Calculated properties

compound, symmetry, functional, remark, mixing energy relative to Ti₅Pd and Ti₅Pt in the Cmmm structure [meV/atom]
Ti₁₀PdPt, C2/m, r²SCAN-L, doubtful: it includes the strain energy of another functional's geometry, -2.082